r²SCAN+rVV10 with HSE06 band edges run on Al4CdSb4S (#160), Er replacing Cd, in the growth limit that most favours this defect (remark: further charges may be stable) finished: formation energy (E_F = E_g/2) = 1.41 eV
r²SCAN+U run on Sr2Co0.25Ca0.75WO6 (#2), random-alloy phase finished: ΔH_f = -2.94 eV per atom